Relaxed structures from a DFT study of Ge at the (21-31) twin boundary in hcp Ru

They can include metastable forms and reference structures, such as a clean host or a free molecule. Learned potentials proposed many of the starting structures, and made any amorphous part.

A slab (GeRu168, net moment 0.1 μB), relaxed in r2SCAN with the first 24 atoms held:
169
Lattice="8.6692 6.1701 0 -6.474 6.1701 0 0 0 36.56" pbc="T T F"
Ru -3.426 5.297 16.71
Ru 1.621 5.297 16.71
Ru 6.669 5.297 16.71
Ru -2.357 2.965 16.772
Ru 2.691 2.965 16.772
Ru 1.265 9.135 16.772
Ru 0.242 3.263 17.549
Ru -1.184 9.433 17.549
Ru 3.864 9.433 17.549
Ru -5.107 6.9 17.895
Ru -0.059 6.9 17.895
Ru 4.989 6.9 17.895
Ru -2.416 6.271 18.692
Ru 2.632 6.271 18.692
Ru 7.679 6.271 18.692
Ru -1.924 2.556 19.03
Ru 3.123 2.556 19.03
Ru 1.697 8.726 19.03
Ru -0.541 4.71 19.712
Ru 4.506 4.71 19.712
Ru 3.08 10.88 19.712
Ru 0.541 2.297 19.809
Ru -0.885 8.467 19.809
Ru 4.162 8.467 19.809
Ge 1.957 5.711 5.812
Ru 4.469 6.003 6.438
Ru -5.61 5.997 6.489
Ru -0.521 6.011 6.469
Ru 0.551 3.561 6.584
Ru -0.853 9.75 6.626
Ru 4.204 9.755 6.615
Ru -1.925 3.939 7.247
Ru 3.103 3.883 7.253
Ru 1.698 10.121 7.257
Ru -0.901 1.527 7.419
Ru -2.297 7.678 7.426
Ru 2.7 7.706 7.385
Ru 1.643 1.764 8.097
Ru 0.205 7.936 8.129
Ru 5.25 7.91 8.095
Ru -3.785 5.572 8.195
Ru 6.326 5.561 8.204
Ru 1.25 5.562 8.266
Ru -1.265 5.819 8.948
Ru 3.797 5.817 8.923
Ru 2.359 11.988 8.944
Ru -0.162 3.421 9.074
Ru -1.582 9.576 9.099
Ru 3.465 9.592 9.091
Ru -2.693 3.729 9.807
Ru 2.353 3.725 9.817
Ru 0.928 9.894 9.817
Ru -3.036 7.487 9.977
Ru 2.014 7.487 9.969
Ru 7.052 7.485 9.972
Ru 0.91 1.621 10.692
Ru -0.513 7.785 10.705
Ru 4.528 7.786 10.693
Ru -4.49 5.385 10.825
Ru 0.553 5.381 10.849
Ru 5.602 5.386 10.82
Ru -1.97 5.668 11.561
Ru 3.082 5.671 11.555
Ru 1.654 11.846 11.558
Ru -0.89 3.261 11.706
Ru 4.159 3.26 11.708
Ru 2.735 9.432 11.707
Ru -3.418 3.567 12.401
Ru 1.627 3.564 12.407
Ru 0.206 9.741 12.403
Ru -3.766 7.317 12.57
Ru 1.285 7.318 12.575
Ru 6.328 7.316 12.57
Ru 0.183 1.429 13.314
Ru -1.243 7.601 13.316
Ru 3.806 7.6 13.315
Ru -5.232 5.206 13.443
Ru -0.184 5.206 13.446
Ru 4.862 5.207 13.443
Ru -2.7 5.504 14.166
Ru 2.348 5.504 14.166
Ru 7.395 5.505 14.166
Ru -1.618 3.084 14.279
Ru 3.431 3.086 14.282
Ru 2.005 9.256 14.283
Ru 0.882 3.382 14.972
Ru -0.544 9.554 14.971
Ru 4.504 9.553 14.97
Ru -4.456 7.172 15.223
Ru 0.591 7.173 15.222
Ru 5.64 7.173 15.223
Ru -0.496 1.285 15.955
Ru 4.164 5.069 16.048
Ru -1.923 7.455 15.955
Ru 3.126 7.454 15.954
Ru 2.738 11.24 16.049
Ru -0.885 5.07 16.053
Ru -3.024 4.407 20.518
Ru 2.024 4.407 20.519
Ru 0.597 10.577 20.519
Ru -4.125 6.786 20.627
Ru 0.923 6.786 20.627
Ru 5.971 6.786 20.627
Ru -0.169 0.356 21.378
Ru -1.595 6.526 21.377
Ru 3.452 6.526 21.378
Ru -1.253 2.749 21.593
Ru 3.795 2.749 21.593
Ru 2.368 8.919 21.593
Ru 1.266 2.454 22.278
Ru -0.16 8.624 22.278
Ru 4.888 8.624 22.278
Ru -4.869 4.862 22.37
Ru 0.179 4.862 22.37
Ru 5.226 4.862 22.37
Ru -2.346 4.566 23.111
Ru 2.702 4.566 23.111
Ru 1.276 10.736 23.112
Ru -3.411 6.968 23.261
Ru 1.636 6.968 23.261
Ru 6.684 6.968 23.261
Ru 0.539 0.504 23.981
Ru -0.888 6.674 23.981
Ru 4.16 6.674 23.982
Ru -0.538 2.925 24.153
Ru -1.965 9.095 24.152
Ru 3.083 9.095 24.153
Ru 1.99 2.623 24.86
Ru 0.564 8.793 24.861
Ru 5.611 8.793 24.86
Ru -4.138 5.031 24.991
Ru 0.91 5.03 24.991
Ru 5.958 5.031 24.991
Ru -1.613 4.742 25.73
Ru 3.435 4.742 25.731
Ru 2.008 10.912 25.73
Ru -2.683 7.145 25.862
Ru 2.366 7.146 25.863
Ru 7.413 7.145 25.861
Ru -5.206 6.844 26.583
Ru -0.158 6.845 26.581
Ru 4.89 6.846 26.582
Ru 0.179 3.086 26.747
Ru -1.249 9.256 26.748
Ru 3.8 9.256 26.748
Ru -2.333 2.771 27.478
Ru 2.714 2.773 27.479
Ru 1.287 8.943 27.479
Ru -3.43 5.178 27.616
Ru 1.618 5.178 27.615
Ru 6.666 5.179 27.615
Ru -0.522 1.111 28.449
Ru -0.902 4.924 28.358
Ru 4.144 4.926 28.36
Ru -1.949 7.282 28.445
Ru 3.101 7.285 28.448
Ru 2.72 11.092 28.361
Ru -4.49 7.056 29.139
Ru 0.555 7.056 29.137
Ru 5.611 7.057 29.142
Ru 0.953 3.303 29.304
Ru -0.475 9.473 29.302
Ru 4.575 9.469 29.301
Ru -1.59 2.938 29.938
Ru 3.455 2.931 29.943
Ru 2.019 9.097 29.943
Ru -2.723 5.345 30.065
Ru 2.32 5.348 30.065
Ru 7.369 5.344 30.063

A slab (GeRu167, net moment 2.6 μB), relaxed in r2SCAN with the first 24 atoms held:
168
Lattice="8.6692 6.1701 0 -6.474 6.1701 0 0 0 36.56" pbc="T T F"
Ru -3.426 5.297 16.71
Ru 1.621 5.297 16.71
Ru 6.669 5.297 16.71
Ru -2.357 2.965 16.772
Ru 2.691 2.965 16.772
Ru 1.265 9.135 16.772
Ru 0.242 3.263 17.549
Ru -1.184 9.433 17.549
Ru 3.864 9.433 17.549
Ru -5.107 6.9 17.895
Ru -0.059 6.9 17.895
Ru 4.989 6.9 17.895
Ru -2.416 6.271 18.692
Ru 2.632 6.271 18.692
Ru 7.679 6.271 18.692
Ru -1.924 2.556 19.03
Ru 3.123 2.556 19.03
Ru 1.697 8.726 19.03
Ru -0.541 4.71 19.712
Ru 4.506 4.71 19.712
Ru 3.08 10.88 19.712
Ru 0.541 2.297 19.809
Ru -0.885 8.467 19.809
Ru 4.162 8.467 19.809
Ru -5.608 5.984 6.496
Ru -0.558 5.985 6.495
Ru 4.486 5.988 6.495
Ru 0.581 3.578 6.623
Ru -0.849 9.741 6.618
Ru 4.19 9.738 6.617
Ru -1.927 3.941 7.257
Ru 3.121 3.945 7.255
Ru 1.693 10.115 7.256
Ru -0.892 1.53 7.419
Ru -2.325 7.699 7.423
Ru 2.721 7.699 7.425
Ru 1.644 1.749 8.111
Ru 0.217 7.921 8.115
Ru 5.267 7.924 8.111
Ru -3.783 5.563 8.197
Ru 1.264 5.565 8.199
Ru 6.31 5.567 8.197
Ru -1.262 5.819 8.943
Ru 3.785 5.819 8.944
Ru 2.359 11.99 8.944
Ru -0.165 3.41 9.082
Ru -1.592 9.583 9.082
Ru 3.455 9.583 9.081
Ru -2.702 3.725 9.814
Ru 2.346 3.725 9.815
Ru 0.919 9.895 9.814
Ru -3.04 7.486 9.977
Ru 2.008 7.487 9.979
Ru 7.056 7.487 9.978
Ru 0.909 1.616 10.703
Ru -0.518 7.786 10.702
Ru 4.531 7.787 10.702
Ru -4.492 5.385 10.829
Ru 0.557 5.386 10.828
Ru 5.604 5.386 10.828
Ru -1.967 5.671 11.559
Ru 3.081 5.671 11.559
Ru 1.655 11.841 11.559
Ru -0.89 3.261 11.706
Ru 4.158 3.26 11.706
Ru 2.732 9.431 11.706
Ru -3.419 3.568 12.402
Ru 1.629 3.568 12.402
Ru 0.202 9.739 12.402
Ru -3.765 7.316 12.572
Ru 1.282 7.316 12.572
Ru 6.33 7.316 12.571
Ru 0.184 1.429 13.315
Ru -1.242 7.599 13.315
Ru 3.806 7.599 13.315
Ru -5.232 5.206 13.444
Ru -0.184 5.206 13.444
Ru 4.863 5.206 13.444
Ru -2.7 5.504 14.168
Ru 2.348 5.505 14.168
Ru 7.395 5.505 14.167
Ru -1.617 3.084 14.281
Ru 3.431 3.084 14.281
Ru 2.005 9.254 14.281
Ru 0.881 3.382 14.972
Ru -0.545 9.553 14.972
Ru 4.503 9.553 14.972
Ru -4.456 7.173 15.223
Ru 0.592 7.173 15.223
Ru 5.639 7.173 15.223
Ru -0.496 1.285 15.957
Ru -0.884 5.07 16.048
Ru 4.163 5.07 16.049
Ru -1.922 7.455 15.956
Ru 3.125 7.455 15.956
Ru 2.737 11.24 16.049
Ru -3.023 4.407 20.518
Ru 2.024 4.406 20.521
Ru 0.597 10.577 20.518
Ru -4.125 6.786 20.627
Ru 0.923 6.786 20.631
Ru 5.971 6.786 20.627
Ru -0.17 0.355 21.377
Ru -1.596 6.525 21.38
Ru 3.453 6.526 21.378
Ru -1.253 2.75 21.593
Ru 3.794 2.748 21.595
Ru 2.369 8.919 21.593
Ru 1.266 2.455 22.279
Ru -0.158 8.625 22.279
Ru 4.888 8.623 22.277
Ru -4.869 4.86 22.372
Ru 0.179 4.862 22.378
Ru 5.226 4.862 22.37
Ru -2.346 4.567 23.113
Ru 2.702 4.568 23.108
Ru 1.277 10.735 23.11
Ru -3.411 6.969 23.262
Ru 1.637 6.969 23.262
Ru 6.684 6.967 23.261
Ru 0.539 0.504 23.98
Ru -0.887 6.676 23.981
Ru 4.157 6.674 23.984
Ru -0.543 2.926 24.147
Ru 3.085 9.098 24.149
Ru -1.961 9.097 24.152
Ru 1.988 2.626 24.859
Ru 0.569 8.787 24.865
Ru 5.61 8.794 24.861
Ru -4.139 5.03 24.991
Ru 0.912 5.034 24.994
Ru 5.962 5.028 24.992
Ru -1.616 4.744 25.728
Ru 3.436 4.738 25.735
Ru 2.015 10.906 25.732
Ru -2.683 7.15 25.867
Ru 2.373 7.136 25.887
Ru 7.411 7.141 25.859
Ru -5.202 6.848 26.578
Ru -0.165 6.849 26.602
Ru 4.895 6.844 26.581
Ru -1.249 9.253 26.747
Ru 0.179 3.093 26.752
Ru 3.796 9.244 26.758
Ru -2.334 2.78 27.473
Ru 2.713 2.772 27.468
Ru 1.282 8.938 27.49
Ru -3.431 5.183 27.615
Ru 1.6 5.167 27.574
Ru 6.678 5.177 27.604
Ru -0.92 4.93 28.342
Ru 4.173 4.916 28.342
Ru -0.511 1.119 28.444
Ru 2.715 11.096 28.355
Ru -1.959 7.294 28.46
Ru 3.113 7.287 28.465
Ru -4.483 7.048 29.143
Ru 5.618 7.066 29.122
Ru 0.552 7.058 29.161
Ru 0.895 3.238 29.29
Ru -0.485 9.491 29.305
Ru 4.575 9.469 29.301
Ru 3.441 2.94 29.93
Ru 2.017 9.151 29.939
Ru -1.616 2.916 29.95
Ru -2.725 5.343 30.069
Ge 2.241 5.306 30.053
Ru 7.365 5.368 30.063

A slab (GeRu167, net moment 2.4 μB), relaxed in r2SCAN with the first 24 atoms held:
168
Lattice="8.6692 6.1701 0 -6.474 6.1701 0 0 0 36.56" pbc="T T F"
Ru -3.426 5.297 16.71
Ru 1.621 5.297 16.71
Ru 6.669 5.297 16.71
Ru -2.357 2.965 16.772
Ru 2.691 2.965 16.772
Ru 1.265 9.135 16.772
Ru 0.242 3.263 17.549
Ru -1.184 9.433 17.549
Ru 3.864 9.433 17.549
Ru -5.107 6.9 17.895
Ru -0.059 6.9 17.895
Ru 4.989 6.9 17.895
Ru -2.416 6.271 18.692
Ru 2.632 6.271 18.692
Ru 7.679 6.271 18.692
Ru -1.924 2.556 19.03
Ru 3.123 2.556 19.03
Ru 1.697 8.726 19.03
Ru -0.541 4.71 19.712
Ru 4.506 4.71 19.712
Ru 3.08 10.88 19.712
Ru 0.541 2.297 19.809
Ru -0.885 8.467 19.809
Ru 4.162 8.467 19.809
Ru -0.632 5.942 6.504
Ru -5.601 5.953 6.495
Ru 4.502 5.999 6.486
Ge 0.626 3.6 6.621
Ru -0.827 9.747 6.621
Ru 4.181 9.737 6.617
Ru 3.14 3.934 7.252
Ru -1.926 3.988 7.251
Ru 1.688 10.104 7.257
Ru -0.927 1.525 7.415
Ru -2.313 7.696 7.422
Ru 2.728 7.697 7.415
Ru 1.657 1.76 8.082
Ru 0.221 7.907 8.11
Ru 5.25 7.922 8.114
Ru -3.779 5.555 8.206
Ru 6.318 5.576 8.191
Ru 1.255 5.568 8.25
Ru 3.784 5.811 8.934
Ru 2.351 11.987 8.937
Ru -1.266 5.832 8.976
Ru -0.168 3.428 9.131
Ru -1.586 9.58 9.079
Ru 3.45 9.581 9.083
Ru -2.705 3.723 9.813
Ru 2.349 3.728 9.816
Ru 0.915 9.894 9.817
Ru -3.038 7.487 9.986
Ru 2.009 7.482 9.971
Ru 7.061 7.489 9.96
Ru 0.914 1.616 10.69
Ru -0.521 7.784 10.701
Ru 4.534 7.787 10.703
Ru -4.491 5.386 10.823
Ru 0.56 5.381 10.832
Ru 5.6 5.382 10.83
Ru -1.966 5.67 11.566
Ru 3.081 5.67 11.56
Ru 1.654 11.844 11.554
Ru -0.891 3.258 11.7
Ru 4.159 3.263 11.703
Ru 2.729 9.431 11.706
Ru -3.418 3.567 12.402
Ru 1.631 3.565 12.404
Ru 0.202 9.74 12.402
Ru -3.766 7.313 12.571
Ru 1.284 7.321 12.574
Ru 6.329 7.316 12.572
Ru 0.184 1.431 13.312
Ru -1.244 7.601 13.314
Ru 3.805 7.599 13.314
Ru -5.233 5.206 13.444
Ru -0.184 5.206 13.45
Ru 4.863 5.207 13.443
Ru -2.701 5.504 14.169
Ru 2.348 5.505 14.168
Ru 7.396 5.503 14.167
Ru -1.616 3.084 14.276
Ru 3.431 3.085 14.282
Ru 2.004 9.254 14.281
Ru 0.882 3.381 14.971
Ru -0.544 9.553 14.972
Ru 4.503 9.553 14.971
Ru -4.457 7.173 15.224
Ru 0.591 7.173 15.222
Ru 5.639 7.173 15.22
Ru -0.497 1.286 15.954
Ru -0.885 5.069 16.05
Ru 4.163 5.07 16.049
Ru -1.923 7.455 15.957
Ru 3.125 7.455 15.956
Ru 2.736 11.24 16.049
Ru -3.024 4.407 20.518
Ru 2.024 4.407 20.519
Ru 0.597 10.577 20.518
Ru -4.125 6.785 20.627
Ru 0.923 6.786 20.627
Ru 5.971 6.786 20.627
Ru -0.169 0.356 21.377
Ru -1.596 6.526 21.377
Ru 3.452 6.526 21.378
Ru -1.253 2.749 21.593
Ru 3.794 2.749 21.593
Ru 2.368 8.919 21.593
Ru 1.266 2.454 22.278
Ru -0.16 8.624 22.278
Ru 4.888 8.624 22.278
Ru -4.869 4.863 22.37
Ru 0.178 4.862 22.37
Ru 5.226 4.862 22.37
Ru -2.346 4.566 23.111
Ru 2.702 4.566 23.112
Ru 1.276 10.736 23.111
Ru -3.411 6.968 23.261
Ru 1.636 6.968 23.261
Ru 6.684 6.968 23.26
Ru 0.538 0.504 23.981
Ru -0.888 6.674 23.982
Ru 4.16 6.674 23.981
Ru -0.538 2.925 24.152
Ru -1.965 9.095 24.153
Ru 3.084 9.095 24.153
Ru 1.99 2.623 24.861
Ru 0.563 8.793 24.86
Ru 5.612 8.793 24.86
Ru -4.138 5.031 24.991
Ru 0.91 5.031 24.991
Ru 5.958 5.031 24.991
Ru -1.613 4.742 25.731
Ru 3.434 4.742 25.73
Ru 2.008 10.912 25.73
Ru -2.682 7.146 25.863
Ru 2.365 7.145 25.861
Ru 7.413 7.146 25.862
Ru -5.205 6.845 26.581
Ru -0.158 6.846 26.582
Ru 4.889 6.844 26.583
Ru 0.177 3.086 26.747
Ru -1.248 9.256 26.748
Ru 3.8 9.256 26.747
Ru -2.334 2.773 27.479
Ru 2.713 2.773 27.479
Ru 1.289 8.941 27.478
Ru -3.43 5.178 27.615
Ru 1.618 5.179 27.615
Ru 6.666 5.178 27.616
Ru -0.523 1.112 28.445
Ru -0.904 4.926 28.36
Ru 4.146 4.922 28.361
Ru -1.947 7.285 28.448
Ru 3.099 7.281 28.449
Ru 2.72 11.094 28.358
Ru -4.493 7.056 29.137
Ru 0.563 7.057 29.143
Ru 5.605 7.056 29.139
Ru 0.952 3.303 29.302
Ru -0.473 9.469 29.301
Ru 4.574 9.473 29.304
Ru -1.593 2.931 29.943
Ru 3.446 2.927 29.943
Ru 2.032 9.108 29.938
Ru -2.727 5.348 30.065
Ru 2.322 5.344 30.063
Ru 7.372 5.345 30.065
